DFT results

| formula | symmetry | case | functional | remark | result | observed |
|---|---|---|---|---|---|---|
| reaction Me-amd* → CH3NC(CH3)NCH2* + H* on Co/Si-terminated CoSi(100) | - | Me-amd: N,N'-dimethylacetamidinate | optB88-vdW//rev-vdW-DF2 | the same calculation in rev-vdW-DF2 missed its lab check | activation barrier relative to the adsorbed reactant 0.80 eV | - |
| a-In-Ga-O (cation ratio In:Ga = 1:2) | - | O atom (bonded to 2 In and 2 Ga at 2.07 to 2.14 Å), undefected host, quenched structure no. 1 | r2SCAN with semicore states | such values missed their lab check; a learned potential made the glass; the sign means little, as η is near 1 | ¹⁷O NMR quadrupolar coupling parameter C_Q 1.71 MHz | - |
| Pca2₁ ZrO₂ with 6.25% Ba on cation sites, compensated by vacancies on 3.12% of O sites | - | Zr₃₀Ba₂O₆₂ SQS (one configuration), (111) film, in-plane strain -2% biaxial, single domain, long axis labelled 1, polarization axis labelled 3 with its sense taken from the fluorite parent | r2SCAN+rVV10 | not checked against measurements | piezoelectric stress coefficient e33 -2.88 C m⁻²; piezoelectric stress coefficient e31 -1.64 C m⁻²; piezoelectric stress coefficient e32 -3.01 C m⁻²; piezoelectric stress coefficient e15 -0.39 C m⁻²; piezoelectric stress coefficient e24 0.53 C m⁻² | - |
| Ir6 cluster adsorbed on clean MgO(100) | - | most stable configuration found, no reaction with the surface | r2SCAN+rVV10 | this method missed its lab check; a larger cell may hold a lower, longer shape; the program warned about an electronic state | detachment energy of one atom to an isolated adatom 3.92 eV | - |
| MoOCl4 adsorbed on TiN(111), with a full layer of NH in the places of the next N | - | coverage 1.08 per nm², intact | r2SCAN+rVV10 | an idealized termination | Bader net charge on the adsorbed molecule or its fragments -0.85 e; change in work function on adsorption (ΔΦ) 3.01 eV; modulus of the adsorbate's Hirshfeld-projected spin magnetic moment 0.98 Bohr magnetons | - |
| reactant complex of the gas-phase ligand exchange MoOCl3 + SiH3N(CH3)2 → MoO(N(CH3)2)Cl2 + SiH3Cl | - | total electron spin 1/2 | ωB97X-D3(BJ) | - | relative entropy at 298 K and 1 bar (vs. separated reactants) -212.5 J/(mol K); sum of Hirshfeld atomic charges Σq over the fragment from reactant 1 -0.19 e; α minus β electron population on the first reactant's atoms 0.98 | - |
| the gas-phase ligand exchange SiF4 + AlCl3 → SiClF3 + AlCl2F | - | - | ωB97X-D3(BJ) | - | ΔrS(298 K, 1 bar) 21.2 J/(mol K); ZPE correction to ΔH_rxn -1.0 kJ/mol | - |
| thermal ALD of WSi2 on Si-terminated tetragonal WSi2(112) from WBr5, then SiH2Cl2 | - | doses: 10 Pa for 2 s then 100 Pa for 10 s, with 5 s purges | a mean-field microkinetic model on RPBE//rev-vdW-DF2 (worse than guessing on published processes) | this model missed its lab check; growth from the precursor alone may be false; some by-products' volatility is assumed; saturation is unsure, as dense layers rebuild the surface; no growth of WSi2; that may be false, as this functional puts deposition too far uphill; not yet steady | net growth per cycle (GPC) of Si at 100 °C -0.077 atoms/nm²; net growth per cycle (GPC) of W at 100 °C 0.00 atoms/nm²; net growth per cycle (GPC) of Si at 200 °C -0.048 atoms/nm²; net growth per cycle (GPC) of W at 200 °C -0.024 atoms/nm² | - |
| hexagonal tantalum disilicide | - | - | r2SCAN+rVV10//rev-vdW-DF2 in VASP | - | formation enthalpy -0.48 eV/atom | formation enthalpy = -117 kJ/mol (298 K) |
| diamond cubic elemental silicon | - | vanadium interstitial defect, charge state +2, 3 unpaired electrons, free-carrier scattering neglected, defect concentration 1 × 10²⁰ cm⁻³ | HSE06 (partly with r2SCAN force constants) + T-matrix and Boltzmann transport | the same calculation in r2SCAN missed its lab check on dopants that give free carriers; leaves out scattering by the defect's spin or reorientation | κ_lat at 300 K with defect-induced IFC changes alone (defect mass set to zero) 125 W/mK | - |
| one Ru atom on free-standing monolayer 1T-HfSe2 with one Se vacancy in the upper face | - | where it lands from above | r2SCAN+rVV10 | - | atoms-in-molecules (AIM) charge on Ru -0.54 e; Hirshfeld spin moment of Ru 1.60 Bohr magnetons; total magnetization 2 Bohr magnetons; r_min(Ru–Hf) 2.56 angstrom; r_min(Ru–Se) 2.73 angstrom | - |
| conversion of Al(N(CH₃)₂)* + H* to Al* + HN(CH₃)₂* over CoAl(110) (Al/Co-terminated) | - | - | r2SCAN+rVV10//rev-vdW-DF2 | this method puts whole depositions too far uphill; the slab's lower magnetic state isn't used | ΔE_rxn (species adsorbed separately) 1.02 eV | - |
| surface reaction CH₃CHCH₂* → CH₃CHCH* + H* on the Si-terminated PtSi(011) surface (axes b < a < c) | - | - | harmonic transition-state theory on r2SCAN+rVV10//rev-vdW-DF2 | the same calculation in rev-vdW-DF2 missed its lab check on barriers | log10 of the forward rate constant in s⁻¹ at 200 °C -3.9; log10 of the forward rate constant in s⁻¹ at 300 °C -0.9; log10 of the forward rate constant in s⁻¹ at 400 °C 1.2; log10 of the reverse reaction rate per site in s⁻¹ at unit coverages and 300 °C -1.2; reactive sticking coefficient at 300 °C (log10) -1.4 | - |
| an O vacancy in a stack of monoclinic HfO2(001) between TaC(001) electrodes | - | 2.1 Å from the electrode's outer plane at interface 1, at a site bonded to 2 Hf + 1 Ta, 7.5×10¹³ per cm² | r²SCAN | one site in one model; includes another atom's leaving its site; only its sign was checked against measurements | electron Schottky barrier shift (positive if the effective work function rises) -0.02 eV | - |
| F-43m SiGe host with thallium incorporated at 3.12% of the germanium lattice positions (7.3×10²⁰ cm⁻³) | - | ordered alloy, periodic dopants in charge state q = 0, undoped lattice parameters from r2SCAN, w/o SOC | LAK on r2SCAN geometries | not checked against measurements | number of mobile holes per impurity atom 1 | - |
| gallium monoarsenide (GaAs) | F4̄3m | As_Ga at the ESF on the (111) plane, net charge 0 e | r2SCAN (VASP) | - | net atomic charge of As from Bader analysis, site nearest the fault plane 0.2 e; shortest As–As neighbour distance d_min on the site closest to the plane of the fault 2.584 angstrom; off-center displacement of As at the site closest to the fault plane 0.03 angstrom; Bader charge of As far from the fault 0.2 e; nearest-neighbor As–As distance far from the fault 2.598 angstrom; As off-site displacement (far from the fault plane) 0.00 angstrom | - |